SrAg2Al in R-3m by HSE12s -> density of states within about 0.2 eV of the Fermi energy 0.446 states/eV per atom, average vF 7.771 10⁵ m/s
Ba₆SnPb₂Ge₃ in C2 by PBEsol -> volume per atom 36 Å³/atom